[PBEsol] RuCuAl4 [I422], (100)-oriented surface, slab thickness = 11.9 Å: electronic DOS in a window of about ±0.2 eV centered on the Fermi energy = 0.517 states/eV per atom